## C₁₂H₁₂CoN₈ in No. 14
r²SCAN+rVV10 results
electron density of states mass: 9.4 m_e
effective density of conduction states at 300 K: 7.3e+20 per cm³
distance to the next conduction band of its spin: 0.00 eV
hole mass: 2.2 m_e
hole density of states mass: 3.8 m_e
effective density of valence states at 300 K: 1.8e+20 per cm³

## RbBeRhSe3 in Cmcm
r2SCAN results
mean Bader charge (Rb): 0.82 e
mean Bader charge (Be): 1.64 e
mean Bader charge (Rh): 0.40 e
mean Bader charge (Se): -0.95 e